{"formula": "a-In–Ga–Zn–O with cation ratio In:Ga:Zn = 1:1:2", "case": "O atom (bonded to 2 Ga and 1 Zn; 3.61 Å from the defect) at an O vacancy (charge +2; the missing O was bonded to 1 In and 2 Ga; nearest metals Ga at 1.8 Å, In at 2.4 Å, Ga at 2.7 Å, Ga at 3.2 Å and In at 3.6 Å)", "xc": "LAK on r²SCAN geometries", "remark": "such values missed their lab check; a learned potential made the glass", "C_Q(¹⁷O) [MHz]": 5.34}